α-cristobalite SiO2(101) with 4.9 single silanols per nm², reaction O-Ga(NMe2)2* + H2O → O-Ga(NMe2)(OH)* + HNMe2 (co-reactant's ligand exchange; following O-H* + Ga(NMe2)3 → O-Ga(NMe2)2* + HNMe2; the grafted Ga is bonded to one O and one OH of the surface), 1.63 nm² cell by RPBE//r2SCAN+rVV10 (remark: not checked against measurements) => adsorption energy before reaction (negative if bound) -0.41 eV, reaction energy (from the separated reactants to the separated products) -0.50 eV, reaction energy (from the separated reactants to the separated products, at the best site found) -0.53 eV, reaction energy (from the separated reactants to the adsorbed products, before desorption) -1.12 eV, desorption energy of the gaseous product 0.62 eV
fluorinated m-HfO2(-111) with 18.3 F/nm², etch step HCl(g) → Cl (on 1 Hf) + H (on 1 O), with the surface's Hf-F and Hf-F formed, and O-Hf and Hf-F parted (HCl splitting its H-Cl bond, starting over Hf and O), lateral cell area of 1.31 nm² by rev-vdW-DF2//r2SCAN+rVV10 (remark: not checked against measurements; a higher saddle may lie on the way; the saddle covers only a later part of the step; the surface is metastable, as it has a lower form) => activation barrier (from the adsorbed state) 1.04 eV, transition-state energy (relative to the separated reactants) 0.75 eV, overall barrier (largest rise from any state to a later one) 1.04 eV
bare Ru(0001) surface, C atom (in C8H8O2Ru; bonded to H, 2 C and Ru; one of 4 alike) of reacted tricarbonyl(1,3-cyclohexadiene)ruthenium (split into C8H8O2Ru (on Ru) and CO (on Ru)), surface coverage 0.99 nm⁻² by PBEsol ΔSCF on r2SCAN+rVV10 geometries (remark: not checked against measurements; other products may be lower; a charge-transfer final state, so the main line may lie higher) => core-level C 1s binding-energy shift (relative to C bonded to H, 2 C and Ru in gaseous Ru(chd)(CO)3, a mean over 4 such atoms, after adding the adsorbate-free surface's work function) -1.35 eV
zincblende gallium(III) arsenide, Na substituting for Ga (Na(Ga)), charge -1, spin 1/2, about C3v symmetry, nucleus: Ga with 4 As at 2.41 to 2.47 Å, 6.71 Å from the atom with the most spin, mean of 3 alike by PBEsol on HSE06 geometries => net spin on the atom (in its Voronoi cell) 0.005 electrons
wurtzite GaN [P63mc], As on N's site next to As on N's site, charge +1, spin 1/2, about Cs symmetry, nucleus: Ga with 3 N at 1.92 to 1.93 Å and 1 As at 2.29 Å, 2.29 Å from the atom with the most spin, mean of 2 alike by PBEsol on HSE06 geometries => quadrupole coupling eQVzz/h of ⁶⁹Ga 17.4 MHz, net spin on the atom (in its Voronoi cell) 0.002 electrons
bond-breaking step CF3CHO* → CF3CO* + H* on nitrogen-precovered iridium (111), 3.9 N nm⁻², simulation cell of 1.03 nm² in the surface plane by RPBE//rev-vdW-DF2 => reverse activation barrier from the separately adsorbed products 0.72 eV